Computed values

Ag2Sr3 (R-3, no. 148), r2SCAN-relaxed structure; LAK; ballistic-limit conductance per cross-sectional area, current crossing the (0001) plane: 0.274 ×10¹⁵ S/m²; ballistic-limit conductance per cross-sectional area, current crossing the (10-10) plane: 0.223 ×10¹⁵ S/m²; ballistic-limit conductance per cross-sectional area, current crossing the (11-20) plane: 0.225 ×10¹⁵ S/m²; ballistic-limit conductance per cross-sectional area, current crossing the (10-11) plane: 0.238 ×10¹⁵ S/m²
CuY2Ge6 (Amm2, no. 38), crystal structure from r2SCAN, cell edges b, a, c in order of increasing length; r2SCAN; ballistic-limit conductance per cross-sectional area, current crossing the (111) plane: 0.315 ×10¹⁵ S/m²